First-principles data

*CCCCC → *CCC + *C2 on the Si-terminated (111) facet of C54-TiSi₂ by harmonic transition-state theory on RPBE//rev-vdW-DF2 (remark: the surface itself rearranges; a much lower path may exist) => log10 of the forward rate coefficient in s⁻¹ at 200 °C -1.0, log10 of the forward rate coefficient in s⁻¹ at 300 °C 1.6, log10 of the forward rate coefficient in s⁻¹ at 400 °C 3.5, 300 °C reverse rate constant per site at unit coverages, log10(k/s⁻¹) 6.3
SiF₂* → SiF* + F* on the Ni/Si-terminated NiSi(010) surface (lattice parameters b < a < c) by harmonic transition-state theory on optB88-vdW//rev-vdW-DF2 (remark: the same calculation in rev-vdW-DF2 missed its lab check on barriers) => log10 of the forward rate coefficient in s⁻¹ at 200 °C 9.8, log10 of the forward rate coefficient in s⁻¹ at 300 °C 10.2, log10 of the forward rate coefficient in s⁻¹ at 400 °C 10.5, 300 °C reverse rate constant per site at unit coverages, log10(k/s⁻¹) 7.1, log10 of the reaction probability per gas-surface collision at 300 °C 0.0